{"compound": "amorphous WO3 with 4.1 OH per nm² (a model of tungsten's native oxide), carrying the product of O-H* + Ru(acac)3 → O-Ru(acac)2* + Hacac", "system": "reaction Ru(acac)2* + H2 → RuH(acac)* + Hacac, 1.46 nm² cell, gas at 10 Pa", "method": "transition-state theory on HSE06-D3(BJ)//r2SCAN+rVV10", "remark": "not checked against measurements; one patch of a glass that a learned potential made; the precursor's own reaction is doubtful; with estimated vibrations", "Arrhenius activation energy for product desorption into the gas phase at 250 °C [eV]": 0.64, "log10 k in s⁻¹ for the product desorption step at 250 °C": 12.2}
{"compound": "non-crystalline HfO₂ with an areal fluorine density of 6.7 atoms nm⁻²", "system": "reaction F* + Hf(NMe2)4 → NMe2* + HfF(NMe2)3 (Hf(NMe2)4 = tetrakis(dimethylamido)hafnium), 1.19 nm² cell, gas at 10 Pa", "method": "transition-state theory on ωB97M-V//r2SCAN+rVV10", "remark": "not checked against measurements; one patch of a glass that a learned potential made; the slab has a lower form", "Arrhenius activation energy for product desorption into the gas phase at 250 °C [eV]": 2.24, "log10 k in s⁻¹ for the product desorption step at 250 °C": -0.3}
{"compound": "bare (110) face of NiAl", "system": "reaction [C4H9S]* + Hf(NMe2)4 → NMe2* + [C4H9S]Hf(NMe2)3 (Hf(NMe2)4 = tetrakis(dimethylamido)hafnium) at a full inhibitor layer of butanethiol (bound by BuSH → C4H9S* + ½ H2; 6.5 per nm²), 0.92 nm² cell, gas at 10 Pa", "method": "transition-state theory on r2SCAN+rVV10", "remark": "not checked against measurements; a surface atom is drawn up, over an unknown barrier; the separated products may be too high; with estimated vibrations", "Arrhenius activation energy for product desorption into the gas phase at 250 °C [eV]": 1.28, "lg(A/s⁻¹), desorption of the gaseous product, T = 250 °C": 23.0, "log10 k in s⁻¹ for the product desorption step at 250 °C": 10.6}
{"compound": "bare Cu(111) surface", "system": "reaction [C2H4S2]H* + Ru(EtCp)2 → [C2H4S2]Ru(EtCp)* + EtCpH (Ru(EtCp)2 = bis(ethylcyclopentadienyl)ruthenium) at a full inhibitor layer of 1,2-ethanedithiol (bound by ethanedithiol → C2H5S2* + ½ H2; 6.1 per nm²), less one molecule per cell,, 1.48 nm² cell, gas at 10 Pa", "method": "transition-state theory on optB88-vdW//r2SCAN+rVV10", "remark": "not checked against measurements; the reference layer relaxed to a lower form; with estimated vibrations", "Arrhenius activation energy for product desorption into the gas phase at 250 °C [eV]": 2.20, "log10 k in s⁻¹ for the product desorption step at 250 °C": -3.5}
{"compound": "Cu2O(100) with 5.6 bridging OH per nm² (a model of copper's native oxide), carrying the product of O-H* + Mo(NtBu)2(NMe2)2 → O-Mo(NtBu)2(NMe2)* + HNMe2", "system": "reaction Mo(NtBu)2(NMe2)* + H2 → MoH(NtBu)2* + HNMe2, 1.43 nm² cell, gas at 10 Pa", "method": "transition-state theory on HSE06-D3(BJ)//r2SCAN+rVV10", "remark": "not checked against measurements", "Arrhenius activation energy for product desorption into the gas phase at 250 °C [eV]": 0.77, "log10 k in s⁻¹ for the product desorption step at 250 °C": 10.2}
{"compound": "(111) face of TiN with a complete NH adlayer in the bulk-continuation nitrogen sites", "system": "reaction Mo(CO)6 → Mo(CO)5* + CO, 0.93 nm² cell, gas at 10 Pa", "method": "transition-state theory on optB88-vdW//r2SCAN+rVV10", "remark": "not checked against measurements", "Arrhenius activation energy for product desorption into the gas phase at 250 °C [eV]": 0.17, "log10 k in s⁻¹ for the product desorption step at 250 °C": 12.0}
{"compound": "amorphous MoO3 with 4.1 OH per nm² (a model of molybdenum's native oxide)", "system": "reaction Mo(C6H6)2 → C12H11Mo* + H* (by C-H scission, and then H2O leaves to the gas, taking the surface's OH with it), 1.46 nm² cell, gas at 10 Pa", "method": "transition-state theory on r2SCAN+rVV10", "remark": "not checked against measurements; a structure isn't fully relaxed; one patch of a glass that a learned potential made; other bonds change too; the path was followed in a higher electronic state", "Arrhenius activation energy for product desorption into the gas phase at 250 °C [eV]": 0.89, "lg(A/s⁻¹), desorption of the gaseous product, T = 250 °C": 17.0, "log10 k in s⁻¹ for the product desorption step at 250 °C": 8.5}
{"compound": "amorphous InGaZnO₄ film surface with an areal OH density of 6.9/nm²", "system": "reaction O-H* + MoF6 → O-MoF5* + HF (with that O pulled off the surface in the product's settled form), 1.16 nm² cell, gas at 10 Pa", "method": "transition-state theory on optB88-vdW//r2SCAN+rVV10", "remark": "not checked against measurements; a lower, reacted state exists; one patch of a glass that a learned potential made; other bonds change too; the slab has a lower form; with estimated vibrations", "Arrhenius activation energy for product desorption into the gas phase at 250 °C [eV]": 0.87, "log10 k in s⁻¹ for the product desorption step at 250 °C": 8.0}
{"compound": "amorphous SiO₂ film surface with an areal OH density of 4.1/nm²", "system": "reaction C10H23Si* + H2 → C10H24Si + H* at a full inhibitor layer of (dimethylamino)dimethyl(octyl)silane (bound by SiMe2(nOct)(NMe2) + H* → SiC10H23* + C2H7N; 2.8 per nm²), 1.45 nm² cell, gas at 10 Pa", "method": "transition-state theory on rev-vdW-DF2//r2SCAN+rVV10", "remark": "r2SCAN+rVV10 missed its lab check on layers' densities and losses; one patch of a glass that a learned potential made; the reference surface relaxed to a lower form; the slab has a lower form", "Arrhenius activation energy for product desorption into the gas phase at 250 °C [eV]": 0.91, "log10 k in s⁻¹ for the product desorption step at 250 °C": 10.6}
{"compound": "hydroxylated hexagonal La2O3(0001), with 10.0 OH per nm²", "system": "reaction [C6H6N]* + HfCl4 → Cl* + [C6H6N]HfCl3 at a full inhibitor layer of aniline (bound by aniline + OH* → C6H6N* + H2O; 3.3 per nm²), 1.20 nm² cell, gas at 10 Pa", "method": "transition-state theory on HSE06-D3(BJ)//r2SCAN+rVV10", "remark": "not checked against measurements; in the adsorbed product the ligand only bridges to the surface; other bonds change too; the slab has a lower form; the surface has many forms, and lower ones may exist; with estimated vibrations", "Arrhenius activation energy for product desorption into the gas phase at 250 °C [eV]": 1.66, "log10 k in s⁻¹ for the product desorption step at 250 °C": 4.7}
{"compound": "bare W(110) surface", "system": "reaction C4H9S* + H2 → BuSH + H* at a full inhibitor layer of butanethiol (bound by BuSH → C4H9S* + ½ H2; 6.1 per nm²), 1.48 nm² cell, gas at 10 Pa", "method": "transition-state theory on optB88-vdW//r2SCAN+rVV10", "remark": "r2SCAN+rVV10 missed its lab check on layers' densities and losses", "Arrhenius activation energy for product desorption into the gas phase at 250 °C [eV]": 1.51, "log10 k in s⁻¹ for the product desorption step at 250 °C": 3.9}
{"compound": "NH₂/NH-terminated amorphous Si₃N₄ (4.3 NH₂/nm², 4.3 NH/nm²)", "system": "reaction N-H* + HfCl4 → N-HfCl3* + HCl at a full inhibitor layer of pinacolborane (bound by HBpin + H* → BC6H12O2* + H2; 1.7 per nm²), 1.16 nm² cell, gas at 10 Pa", "method": "transition-state theory on ωB97M-V//r2SCAN+rVV10", "remark": "not checked against measurements; its edge-sharing tetrahedra may be unusually reactive; one patch of a glass that a learned potential made; the separated products may be too high; the slab has a lower form; with estimated vibrations", "Arrhenius activation energy for product desorption into the gas phase at 250 °C [eV]": 0.50, "log10 k in s⁻¹ for the product desorption step at 250 °C": 11.0}
{"compound": "Si(100)-(2×1), with one H on each dimer atom, carrying the product of Si-H* + Ru(dmpd)2 → Si-Ru(dmpd)* + Hdmpd (with further changes of bonds)", "system": "reaction RuH(dmpd)* + H2 → RuH2* + Hdmpd, 1.18 nm² cell, gas at 10 Pa", "method": "transition-state theory on r2SCAN+rVV10", "remark": "not checked against measurements; other bonds change too; the precursor's own reaction is doubtful", "Arrhenius activation energy for product desorption into the gas phase at 250 °C [eV]": 1.66, "lg(A/s⁻¹), desorption of the gaseous product, T = 250 °C": 19.8, "log10 k in s⁻¹ for the product desorption step at 250 °C": 3.8}
{"compound": "hydroxylated w-ZnO(0001) with 5.6 bridging OH nm⁻²", "system": "reaction C3H9OSi* + H* → C3H10OSi at a full inhibitor layer of (dimethylamino)trimethylsilane (bound by SiMe3(NMe2) + H* → SiC3H9* + C2H7N; 2.8 per nm²), 1.44 nm² cell", "method": "transition-state theory on rev-vdW-DF2//r2SCAN+rVV10", "remark": "r2SCAN+rVV10 missed its lab check on layers' densities and losses; the polar slab has an unscreened field", "Arrhenius activation energy for product desorption into the gas phase at 250 °C [eV]": 1.30, "log10 k in s⁻¹ for the product desorption step at 250 °C": 5.8}
{"compound": "non-crystalline Al₂O₃ with an areal fluorine density of 7.2 atoms nm⁻²", "system": "reaction Ru(dmbd)(CO)3 → Ru(dmbd)(CO)2* + CO (Ru(dmbd)(CO)3 = tricarbonyl(2,3-dimethylbutadiene)ruthenium), 1.11 nm² cell, gas at 10 Pa", "method": "transition-state theory on HSE06-D3(BJ)//r2SCAN+rVV10", "remark": "not checked against measurements; one patch of a glass that a learned potential made; the slab has a lower form", "Arrhenius activation energy for product desorption into the gas phase at 250 °C [eV]": 0.10, "log10 k in s⁻¹ for the product desorption step at 250 °C": 12.9}
{"compound": "hydroxylated m-ZrO₂(1̄11) surface (4.5 bridging OH/nm²)", "system": "reaction O-H* + MoO2(acac)2 → O-MoO2(acac)* + Hacac (MoO2(acac)2 = bis(acetylacetonato)dioxomolybdenum), 1.33 nm² cell, gas at 10 Pa", "method": "transition-state theory on ωB97M-V//r2SCAN+rVV10", "remark": "not checked against measurements; with estimated vibrations", "Arrhenius activation energy for product desorption into the gas phase at 250 °C [eV]": 0.91, "log10 k in s⁻¹ for the product desorption step at 250 °C": 8.3}
{"compound": "bare Ru(0001) surface", "system": "reaction C5H7N2* + H2 → IMe + H* at a full inhibitor layer of 1,3-dimethylimidazol-2-ylidene (bound by IMe → C5H7N2* + ½ H2; 3.8 per nm²), 1.57 nm² cell, gas at 10 Pa", "method": "transition-state theory on r2SCAN+rVV10", "remark": "this method missed its lab check on layers' densities and losses", "Arrhenius activation energy for product desorption into the gas phase at 250 °C [eV]": 1.78, "lg(A/s⁻¹), desorption of the gaseous product, T = 250 °C": 19.5, "log10 k in s⁻¹ for the product desorption step at 250 °C": 2.4}
{"compound": "amorphous Ta₂O₅ with 4.7 OH per square nanometre, following O-H* + MoOCl₄ → O-MoOCl₃* + HCl", "system": "reaction MoOCl3* + H2 → MoHOCl2* + HCl, 1.27 nm² cell, gas at 10 Pa", "method": "transition-state theory on r2SCAN+rVV10", "remark": "not checked against measurements; one patch of a glass that a learned potential made; the precursor's own reaction is doubtful; the slab has a lower form", "Arrhenius activation energy for product desorption into the gas phase at 250 °C [eV]": 0.38, "lg(A/s⁻¹), desorption of the gaseous product, T = 250 °C": 14.8, "log10 k in s⁻¹ for the product desorption step at 250 °C": 11.2}
{"compound": "4H-SiC(0001) with 1 ML of H (one atop each surface Si)", "system": "reaction Si-H* + Hf(NEtMe)4 → Si-Hf(NEtMe)3* + HNEtMe (Hf(NEtMe)4 = tetrakis(ethylmethylamido)hafnium), 1.56 nm² cell, gas at 10 Pa", "method": "transition-state theory on r2SCAN+rVV10", "remark": "not checked against measurements; on the hexagonally stacked one of this polytype's two terraces", "Arrhenius activation energy for product desorption into the gas phase at 250 °C [eV]": 0.35, "lg(A/s⁻¹), desorption of the gaseous product, T = 250 °C": 15.9, "log10 k in s⁻¹ for the product desorption step at 250 °C": 12.6}
{"compound": "bare Rh(111) surface", "system": "reaction [C6H6N]* + HfCl4 → Cl* + [C6H6N]HfCl3 at a full inhibitor layer of aniline (bound by aniline → C6H6N* + ½ H2; 3.0 per nm²), 0.99 nm² cell, gas at 10 Pa", "method": "transition-state theory on rev-vdW-DF2//r2SCAN+rVV10", "remark": "not checked against measurements; its electronic state is in doubt; r2SCAN+rVV10's magnetism here may be an artefact; the separated products may be too high; with estimated vibrations", "Arrhenius activation energy for product desorption into the gas phase at 250 °C [eV]": 1.38, "log10 k in s⁻¹ for the product desorption step at 250 °C": 5.6}
{"compound": "(0001) surface of wurtzite CoO bearing 5.7 bridging OH groups per square nanometre, representing cobalt native oxide", "system": "reaction O-H* + SiMe2(NMe2)2 → O-SiMe2(NMe2)* + HNMe2 (SiMe2(NMe2)2 = bis(dimethylamino)dimethylsilane), 1.40 nm² cell, gas at 10 Pa", "method": "transition-state theory on r2SCAN+rVV10", "remark": "not checked against measurements; with estimated vibrations", "Arrhenius activation energy for product desorption into the gas phase at 250 °C [eV]": 0.38, "lg(A/s⁻¹), desorption of the gaseous product, T = 250 °C": 16.3, "log10 k in s⁻¹ for the product desorption step at 250 °C": 12.7}
{"compound": "clean C54-TiSi₂(001)", "system": "reaction C4H10O3P* + H2O → BuPO3H2 + OH* at a full inhibitor layer of butylphosphonic acid (bound by BuPO3H2 → PC4H10O3* + H*; 3.8 per nm²), 1.57 nm² cell, gas at 10 Pa", "method": "transition-state theory on rev-vdW-DF2//r2SCAN+rVV10", "remark": "r2SCAN+rVV10 missed its lab check on layers' densities and losses; the slab has a lower form", "Arrhenius activation energy for product desorption into the gas phase at 250 °C [eV]": 2.57, "log10 k in s⁻¹ for the product desorption step at 250 °C": -4.0}
{"compound": "disordered RuO₂ layer on Ru(0001), with 3.8 OH per nm² (a model of ruthenium's native oxide)", "system": "reaction Ru(EtCp)2 → C14H17Ru* + H* (by C-H scission, and then H2O leaves to the gas; Ru(EtCp)2 = bis(ethylcyclopentadienyl)ruthenium) at a full inhibitor layer of pyridine (bound by pyridine → pyridine*; 1.9 per nm²), less one molecule per cell,, 1.57 nm² cell, gas at 10 Pa", "method": "transition-state theory on rev-vdW-DF2//r2SCAN+rVV10", "remark": "not checked against measurements; its electronic state is in doubt; one patch of a glass that a learned potential made; with estimated vibrations", "Arrhenius activation energy for product desorption into the gas phase at 250 °C [eV]": 0.74, "log10 k in s⁻¹ for the product desorption step at 250 °C": 6.2}
{"compound": "hydroxylated rutile SnO2(110), with 4.7 terminal OH and 4.7 bridging OH per nm²", "system": "reaction O-H* + MoOCl4 → O-MoOCl3* + HCl, 1.29 nm² cell, gas at 10 Pa", "method": "transition-state theory on rev-vdW-DF2//r2SCAN+rVV10", "remark": "not checked against measurements; a lower, reacted state exists; other bonds change too; sensitive to the slab's thickness", "Arrhenius activation energy for product desorption into the gas phase at 250 °C [eV]": 0.36, "log10 k in s⁻¹ for the product desorption step at 250 °C": 11.1}